Simulation summary

## WAl5 (R32)
MACE-MPA-0 (machine-learned potential) results
formation energy from the elements: -0.2 eV atom⁻¹

## NiB2O4 (C2/c), ↑↑↓↓ spin order
r²SCAN results
net magnetic moment μ: 0.0 μB per atom

## Sr2CdGeN (P2_1/m)
GGA-PBEsol results
bulk modulus B: 48 GPa

## LiNbCl6 (R-3)
vdW-DF-cx results
direction-averaged hole mass m_h (harmonic mean): 1.294 m₀
isotropic shear modulus μ (Hill approximation): 14.48 GPa
Young's modulus (Voigt–Reuss–Hill average): 35.38 GPa
elastic constant C11: 38.79 GPa
elastic constant C12: 10.11 GPa

## C17H10N5O8S4 (P-1)
mTASK results
remark: doubtful
electron effective mass: 6.21 m₀

## La3TiAl2O9 (P-3m1), 3 GPa
GGA-PBEsol results
net magnetic moment μ: 0.1 μB per atom

## trigonal FeGa2S4, magnetic moments reversed on every other (10-10) plane
rev-vdW-DF2 results
remark: doubtful: the cells may differ in a second way, such as a distortion that only some of them made, so their differences needn't come from the stated change
E − E_FM (reference started ferromagnetic): -30.77 meV per Fe atom

## BaCuPO4 (I-4)
PBEsol+D3(BJ) results
formation energy from the elements: -2.2 eV atom⁻¹

## ZnPbTe2 (P4/mmm)
PET-OMAD-S (machine-learned potential) results
bulk modulus B: 47 GPa

## Sc10Sb3As5Te2 (Amm2)
MACE-MPA-0 (machine-learned potential) results
volume per atom: 23 A^3/atom

## MnCo4Ga3 (Pmmm), +2.4% biaxial strain in the (100) plane
N12 results
DOS near E_F (about ±0.2 eV): 0.537 states/eV per atom
spin polarization around the Fermi energy: 39.33 %
maximum spin magnetic moment on a single atom: 2.917 μ_B

## O (Cmcm), initially P-1
LDA results
calculated min. direct gap: 1.049 eV

## C6F4I2 (P2_1/c), -2% biaxial strain parallel to (001)
rVV10 results
electron effective mass: 0.63 m₀

## AgAu5In4Sb4 (P-1), +1% biaxial strain parallel to (100)
vdW-DF results
DOS near E_F (about ±0.4 eV): 0.383 states/eV per atom

## Mg2SnCdSe4 (C2/m), +1.5% biaxial strain parallel to (010)
GGA-PBEsol results
volume per atom: 23 A^3/atom

## Ti3NbAlCo (Amm2)
PET-OMat-S (machine-learned potential) results
formation energy from the elements: -0.2 eV atom⁻¹